Simulation summary

HSE06 run on In3AlAs4 (P-43m), interstitial H, an ordered alloy, with the pure elements as reservoirs (remark: a lower state may be missing; not checked against measurements) finished: formation energy with the Fermi level at midgap = 0.92 eV, energetically most favorable charge state, Fermi level halfway between VBM and CBM = 1 e, formation energy (charge +1, Fermi level at VBM) = 0.41 eV, formation energy (charge -1, Fermi level at VBM) = 2.23 eV